At the HSE06 level, Br6CrSc in P-31c shows a theoretical Eg of 3.24 eV.
At the r²SCAN+U level, geikielite (magnesium metatitanate) in R-3 shows a theoretical Eg of 4.16 eV. When it is measured, the band gap is 3.7 eV (298 K).
At the GW (G0W0@HSE06) level, NH4(HF)2F in Imm2 shows a theoretical Eg of 12.80 eV.
At the GGA-PBE level, H4Li2Pd in I4/mmm shows a theoretical Eg of 1.38 eV.
At the HSE06 level, Au3KSe2 in P-3m1 shows a theoretical Eg of 1.64 eV.
At the HSE06 level, AcBr7Sn2 in P21/m shows a theoretical Eg of 2.93 eV.
According to HSE06, AuCuFe2Te4 in I-42m has a theoretical Eg of 0.46 eV.
According to r²SCAN+U, La2MgO6V in P21/c has a theoretical Eg of 1.43 eV.
According to GGA-PBE, B3PtTa5 in Cmcm has a theoretical Eg of 0.00 eV.
At the HSE06 level, BrIrTe in P63mc shows a theoretical Eg of 2.01 eV.
At the r²SCAN level, CO6Si2 in R-3m shows a theoretical Eg of 6.66 eV.
According to r²SCAN+D4, Cl2GaI5Pt in P-1 has a theoretical Eg of 0.94 eV.
According to r²SCAN+U, F6Tl2V in I4/mmm has a theoretical Eg of 1.30 eV.
According to r²SCAN+U, Mn2F5 in C2 has a theoretical Eg of 0.97 eV.
At the HSE06 level, half-Heusler AsLiMg shows a theoretical Eg of 2.12 eV.
At the r²SCAN level, MnPbPd2 in Fm-3m shows a theoretical Eg of 0.00 eV.